Simulation summary

According to r2SCAN, Y₅NiS₄ (C2/m) has a V/N of 21.5 Å3/atom. According to r2SCAN, La8Ge5S (I-4) has a V/N of 28.8 Å3/atom.